According to r²SCAN, Ge7Si2Sn (R3m) (under biaxial strain of +2.25% in the (0001) plane) (remark: doubtful) has a N(E) within ~0.2 eV of EF of 0.021 states/eV per atom.
At the GGA-PBE level, ReW (Pm-3m) shows a N(E) within ~0.2 eV of EF of 0.848 states/eV per atom, an avg. Fermi velocity vF of 6.407 10⁵ m/s, a ħω_p (directional average) of 8.675 eV and a ρ × λ (directional average) of 4.882 10⁻¹⁶ Ω m².
At the r²SCAN level, CuSe (F-43m) shows a N(E) within ~0.2 eV of EF of 0.796 states/eV per atom, an avg. Fermi velocity vF of 5.348 10⁵ m/s, a modulus of rigidity (Hill average) of 11.50 GPa, a polycrystalline Young's modulus (Hill) of 32.86 GPa, a stiffness matrix element C11 of 84.54 GPa and a stiffness matrix element C12 of 73.09 GPa.
At the GGA-PBEsol level, CN3Nb2Ti2 (Pmmm) (-0.5% axial strain in the [010] direction) shows a N(E) within ~0.2 eV of EF of 0.399 states/eV per atom, an E(ε) − E(0) of 0.595 meV per atom and a σ (uniaxial, tension positive) of -3.291 GPa.